Simulation summary

1. Zr2SnP (P63/mmc): PET-OMat-S (machine-learned potential) (remark: without LO-TO splitting) highest-frequency Γ mode without LO–TO splitting 380 cm^-1
2. Li2Ti3VO8 (P4332): r2SCAN meta-GGA (remark: not the ground state) volume per atom 10.4 Å³/atom